Simulation summary

V2CAs2 in R-3m, 2D sheet, number of layers: 2
functional: r²SCAN+D3(BJ)
cleavage energy: 0.5 J/m2

HfZrS2Se2 in P21/m, 2D sheet, number of layers: 2
functional: r²SCAN+D3(BJ)-ATM
cleavage energy: 0.3 J/m2